Simulation summary

Within r²SCAN+rVV10, La4Pt3Te [Cmcm] is found to have an energy of formation of -1.33 eV/atom.
IrTe2 [P-3m1] was studied in vdW-DF-cx, where its energy of formation equals -0.23 eV/atom.